DFT results

crystal, case, theory, remark, "change in formation energy at a hydrostatic volume change of -1.5% (charge +3, Fermi level at the valence band top) [meV]", "change in formation energy at a hydrostatic volume change of +1.5% (charge +3, Fermi level at the valence band top) [meV]", "change in formation energy at -2% biaxial strain in the (001) plane (charge +3, Fermi level at the valence band top) [meV]"
4H-silicon carbide, "O on the C site next to As on the Si site, in its lowest form at each charge", hybrid DFT (HSE06), the pair may not be bound; not checked against measurements, 39, -38, 252